When MgZn2HgSe4 (space group Pmm2) (-0.5% biaxial strain in the (001) plane) is calculated with HSE06@PBE, the calculated energy band gap is 1.50 eV.